Simulation summary

Calculations on CH3NC(CH3)NCH2 adsorbed on Al/Ni-terminated NiAl(110) with detailed balance with unit sticking on r2SCAN+rVV10//rev-vdW-DF2 (remark: the same calculation in rev-vdW-DF2 missed its lab check on binding energies) yield a log10 of the rate constant for desorption in s⁻¹ at 200 °C of -9.0, a log10 of the rate constant for desorption in s⁻¹ at 300 °C of -4.1 and a log10 of the rate constant for desorption in s⁻¹ at 400 °C of -0.7.
Calculations on the band of the Mo-O stretch of O bonded to Al and Mo (mixed with the bend of OH bonded to two Al; one mode per cell) at the reacting site after the step O-H* + MoCl5 → O-MoCl4* + HCl on hydroxylated α-Al2O3(0001) surface with 15.3 bridging OH groups per nm² (simulation cell of 1.4 nm²) with r2SCAN+rVV10 (remark: not checked against measurements; the product may have lower forms) yield an infrared intensity per cell for polarization perpendicular to the surface of 100 km/mol.
Calculations on gaseous GaBr3(OMe2) (name: tribromo(dimethyl ether)gallium) with ωB97M-V//ωB97X-D3(BJ) yield a Br 4p character of the vertically ionized orbital of 100 % and an rms radius of the hole orbital for vertical ionization of 2.3 Å.
Calculations on a dangling bond on an As atom bonded to one Al, one Ga and one In, near the interface of Al2O3 with As-terminated In0.5Ga0.5As(001) (depth 1.1 Å in the In0.5Ga0.5As, upper As-terminated (001) face against Al2O3, interface 1) with HSE06 hybrid DFT (remark: one site in one model; this method missed its lab check) yield an isotropic hyperfine coupling constant A_iso of the 75As nucleus with the most spin density, charge state 0 of 414.7 MHz.
Calculations on the gas-phase electron-impact dissociative ionization GaFI2 + e⁻ → F⁺ + GaI2 + 2e⁻ with CCSD(T)//ωB97X-D3(BJ) (remark: not checked against measurements) yield a thermodynamic threshold energy at 0 K of 22.46 eV.
Calculations on the band of the umbrella of CH3 bonded to Si (9 modes per cell) on trimethylsilylated amorphous SiO2 (2.1 OSiMe3 nm⁻², 2.1 OH nm⁻²) (simulation cell of 1.5 nm²) with r2SCAN+rVV10 (remark: such values missed their lab check in r2SCAN+rVV10; one small patch, and a learned potential made the glass) yield an intensity-weighted band center in the harmonic approximation of 1269 1/cm and a harmonic frequency ω of the deuterated analog (D for H) of 1009 1/cm.
With r2SCAN+rVV10//rev-vdW-DF2, we obtain for an adlayer of atomic Mo on Si-terminated Mo3Si(110) (1.35 nm² cell) (remark: not checked against measurements; lies above a mixture of thinner and denser layers in rev-vdW-DF2) an average formation energy per adsorbate with respect to solid Mo, 14.8 adsorbates/nm² of 0.50 eV.
Calculations on the breaking of the Si-N bond by HF2⁻(aq) in SiN_x modeled as the cluster Si(NHSiH3)3-NH2 (3 additional explicit water molecules, 1 M etchant, associative mechanism) with PBE0-D3(BJ)/SMD//B3LYP-D4 (remark: this method missed its lab check; ωB97M-V's Si-N barriers are far below those from measured etch rates) yield a ΔG‡ at 25 °C (maximum rise in G from the reactants or any prior minimum) of 42.8 kJ mol⁻¹ and a log₁₀(k_TST/s⁻¹) per bond (25 °C, [etchant] = 1 M) of 5.3.
Calculations on O2 adsorbed on bare monoclinic ZrO2(-111) (coverage 0.75 per nm², intact) with r2SCAN+rVV10 yield a shortest adsorbate–surface O–Zr distance of 2.63 Å and a largest change in O-O bond length on adsorption of 0.001 Å.
With r2SCAN-D4//PBE0-D3(BJ), we obtain for the gas-phase reaction GaMe2(CF3) → GaMe2 + CF3 (remark: not checked against measurements) a bond dissociation enthalpy at 298 K of 295.1 kJ mol⁻¹.
With PW6B95-D3(BJ)//ωB97X-D3(BJ), we obtain for the gas-phase reaction NH3 + cyclo[OSiH2OSiH2OSiH2] → NH2SiH2OSiH2OSiH2OH (second reactant: a molecular model of a siloxane ring of three Si; surface modeled: silica) (remark: not checked against measurements) a 298 K reaction enthalpy of 25.2 kJ mol⁻¹.
Calculations on the reaction CH3C(CH2)CH3* → CH3C(CH2)CH2* + H* on Mo(110) with rev-vdW-DF2 (remark: not checked against measurements) yield a surface reaction energy ΔE, each adsorbate in its own cell of -0.90 eV.